First-principles data

Crystal & Space group & System & Method & Remark & Result \\
\hline
indium(I) selenide & P6$_{3}$/mmc, No. 194 & (0001) surface plane, 5.6 Å film & HSE06 & - & theoretical band gap 1.53 eV \\
BaCu$_{2}$Se$_{2}$ & P$\bar{3}$m1, No. 164 & (11$\bar{2}$0) surface plane, 6.3 Å film & PET-MAD-S 1.6 (machine-learned potential) & - & surface energy 0.33 J/m² \\
Zr$_{3}$Te$_{2}$ & I4/mmm, No. 139 & Br$_{Te}$, 1 in 10 & r2SCAN & - & density of states within about 0.4 eV of the Fermi level 0.558 states/eV per atom \\
Hf3Cu6Ga5 & C2/m & neutral Hf vacancy (17-fold site), 28-atom cell, from the pure elements & PET-MAD-S 1.6 (machine-learned potential) & - & formation energy 2.91 eV \\
BaZrO3 & I4/mcm & Ca substituting for Zr, 25% Ca & TASK & - & net spin moment of the cell 2 μB; largest spin moment on one atom 0.312 μB \\
CaO3 & Aea2 & (100) surface, 11.3 Å film & PBEsol+D3(BJ) & doubtful: it includes the strain energy of another functional's geometry & surface energy 0.78 J/m² \\
NbCoB2 & Pnma & (010) surface, 7.9 Å film & PBEsol & - & density of states within about 0.2 eV of the Fermi level 0.595 states/eV per atom \\
γ-pentaniobium trisilicide & - & Re$_{Si}$, 1 in 12 & HSE06 & - & density of states within about 0.4 eV of the Fermi level 0.438 states/eV per atom \\
silver indium diselenide & Pna2$_{1}$, No. 33 & (100) surface plane, 3.7 Å film & PBEsol & - & surface energy 0.30 J/m² \\
Cs2InCrI6 & Fm-3m & - & r2SCAN & not the ground state & net magnetic moment 0.30 μB per atom \\
La$_{2}$Au$_{2}$Ga & P4/mbm, No. 127 & - & r2SCAN & - & density of states within about 0.2 eV of the Fermi level 0.696 states/eV per atom \\
Ba2SrCa & P4mm & neutral Ba interstitial, 32-atom cell, from the pure elements & r2SCAN+SOC & doubtful: it includes the strain energy of another functional's geometry & formation energy 1.46 eV \\